* ZnRu2V (Fm-3m), Va_Zn^{0} defect, 32 atoms per supercell, pure elements as reference: r2SCAN meta-GGA formation energy 2.75 eV
* PtSc6Se2 (P-62m), Pt_Sc^{0} defect (4-fold site), 27 atoms per supercell, pure elements as reference: HSE06 hybrid DFT (remark: doubtful: it includes the strain energy of another functional's geometry) formation energy -1.30 eV
* Ga4ZnMg5 (P4/mmm), Vac_Zn^{0} defect, 40 atoms per supercell, pure elements as reference: HSE06 hybrid DFT (remark: doubtful: it includes the strain energy of another functional's geometry) formation energy 0.19 eV
* HfSc2N3 (P-3m1), C_i^{0} defect, 24 atoms per supercell, pure elements as reference: PET-OMAD-S (machine-learned potential) formation energy 4.85 eV
* AuFr4Cl3 (Cmmm), Fr_i^{0} defect, 32 atoms per supercell, pure elements as reference: r2SCAN+D4 formation energy 1.50 eV
* Ti5NbO12 (C2/m), Vac_O^{0} defect (site 1 of 5), 36 atoms per supercell, pure elements as reference: optPBE-vdW (remark: doubtful: it includes the strain energy of another functional's geometry) formation energy 5.55 eV
* Al6BP7 (R3m), neutral P interstitial, 42-atom cell, from the pure elements: DFT-LDA (remark: doubtful: it includes the strain energy of another functional's geometry) formation energy -0.21 eV
* Al3MoTi4 (Cm), Vac_Ti^{0} defect (next to 2 Al, 2 Mo and 8 Ti), 32 atoms per supercell, pure elements as reference: vdW-DF2 (remark: doubtful: it includes the strain energy of another functional's geometry) formation energy 1.82 eV
* Cu3PdLa3 (Imm2), Vac_Cu^{0} defect (next to 2 Cu), 35 atoms per supercell, pure elements as reference: PET-OMat-S (machine-learned potential) formation energy 0.75 eV
* InGa5Al2P8 (Pm), neutral P interstitial, 32-atom cell, from the pure elements: r2SCAN meta-GGA formation energy 3.72 eV
* Zr5Ge2Sb (Fmmm), neutral Zr-on-Ge antisite, 32-atom cell, from the pure elements: DFT-LDA (remark: doubtful: it includes the strain energy of another functional's geometry) formation energy 2.86 eV
* Ca2MgPt7P3 (I-4m2), neutral Mg interstitial, 26-atom cell, from the pure elements: MS-B86bl (remark: doubtful: it includes the strain energy of another functional's geometry) formation energy -0.08 eV